Calculated properties

formula & space group & system & theory & result \\
\hline
Tb2MgIr2 (11-1) surface & C2/c & - & r2SCAN meta-GGA & work function 3.24 eV \\
TaRu2 & Pnma & - & r2SCAN meta-GGA & energy of the cheapest swap of two unlike atoms 1.51 eV \\
TiW7 & Im-3m & interstitial B & r2SCAN meta-GGA & binding energy of one added B atom -1.49 eV; volume that one added B atom takes up 10.9 Å³; change of the cell's net moment with one B atom added 0.00 μB \\
HfNi2 & I4/mmm & (110) surface, no spin & r2SCAN meta-GGA & work function 4.07 eV \\
HgSn7(SCN)8F8 & Cm & - & HSE06+D3 & calculated band gap 2.55 eV \\
alpha-iron(III) oxide (01-12) surface & - & - & r2SCAN+U & adsorption energy of CO on a metal or metalloid ion -0.42 eV \\
Cu3Nb2O8 & P-1 & - & r2SCAN+U & bulk modulus 121 GPa \\
Ti4TaIr (010) surface & C2/m & - & r2SCAN meta-GGA & surface energy 2.15 J/m2 \\
Ti2Nb2C3 & R-3m & - & r2SCAN meta-GGA & bulk modulus 242 GPa \\
PtSnTe (010) surface & Pca2_1 & - & RPBE & adsorption energy of OH by RPBE 1.22 eV; adsorption energy of OOH by RPBE 4.48 eV; adsorption energy of OH less that of OOH by RPBE -3.251 eV \\
CeNi2Al5 & Immm & - & r2SCAN meta-GGA & net moment 0.00 μB/atom \\
YBiV2O8 & I-4m2 & - & r2SCAN meta-GGA & net moment 0.00 μB/atom \\